At the rev-vdW-DF2 level, PtAg2Cu4 [R3m] shows a DOS within ~0.2 eV of E_F of 0.324 states/eV per atom.

According to DFT (PBEsol), a (10-10) slab of Mg1 Ni1 Sc1 [P-62m, hexagonal] (6.1 Å thick film) has a DOS within ~0.2 eV of E_F of 0.881 states/eV per atom.

At the DFT (PBEsol) level, Pt3Ag2 [I4/mmm] shows a DOS within ~0.2 eV of E_F of 1.110 states/eV per atom, a modulus of rigidity (Hill average) of 55.09 GPa, a polycrystalline Young's modulus (Hill) of 151.3 GPa, a C11 of 312.2 GPa, a C12 of 124.5 GPa and a C13 of 170.2 GPa.

At the r2SCAN+D3(BJ)-ATM level, V5W4Ru [P4/mmm] shows a DOS within ~0.2 eV of E_F of 0.542 states/eV per atom.

At the r2SCAN meta-GGA level, a (100) slab of Al2 Zr3 [P42/mnm, tetragonal] (3.8 Å thick film) shows a DOS within ~0.2 eV of E_F of 1.280 states/eV per atom.

At the r2SCAN meta-GGA level, a (001) slab of Pd5 V4 [I4/mmm, tetragonal] (5.5 Å thick film) shows a DOS within ~0.2 eV of E_F of 1.116 states/eV per atom.

According to HISS, a (001) slab of Au6 Mg1 Zn5 [Immm, orthorhombic] (13.1 Å thick film) has a DOS within ~0.2 eV of E_F of 0.225 states/eV per atom.

According to DFT (PBEsol), Fe4 Mn3 [I4mm, tetragonal] (remark: doubtful) has a DOS within ~0.2 eV of E_F of 1.077 states/eV per atom, a spin polarization P close to the Fermi level of -4.54 %, a modulus of rigidity (Hill average) of 142.1 GPa, a polycrystalline Young's modulus (Hill) of 348.0 GPa, a C11 of 528.3 GPa and a C12 of 25.50 GPa.

At the HISS level, a (11-20) slab of Ga2 Pd2 Y1 Zn1 [P-3m1, trigonal] (8.5 Å thick film) (remark: doubtful) shows a DOS within ~0.2 eV of E_F of 0.355 states/eV per atom.

According to DFT-LDA, a sheet of Hf3TiSe8 [R-3m] (2 layers) has a DOS within ~0.2 eV of E_F of 0.122 states/eV per atom.

According to r2SCAN meta-GGA, a (010) slab of Al1 Y2 [Pnma, orthorhombic] (7.6 Å thick film) has a DOS within ~0.2 eV of E_F of 1.153 states/eV per atom.

At the r2SCAN meta-GGA level, the (001) surface of ScGe3 [Cmcm] (5.7 Å film) (remark: doubtful) shows a DOS within ~0.2 eV of E_F of 0.590 states/eV per atom.